First-principles data

Q: What does RPBE give for Ge migration by the vacancy mechanism in NiSi2 (space group Fm-3m) (path: the lowest for long-range travel, on Si's site, paired with a vacancy of Si) (remark: not checked against measurements)?
A: The minimum eigenvalue of ΔPij = Pij(saddle) − ⟨Pij(ground state)⟩, averaged over orientations, P being the elastic dipole tensor (positive for expansion) is 0.6 eV, the intermediate principal value of the saddle-point elastic dipole tensor relative to the orientation-averaged ground state (positive = expansive) is 1.6 eV and the maximum eigenvalue of the elastic dipole difference P_saddle − ⟨Pgs⟩, with ⟨ ⟩ the average over orientations (positive = expansive) is 4.3 eV.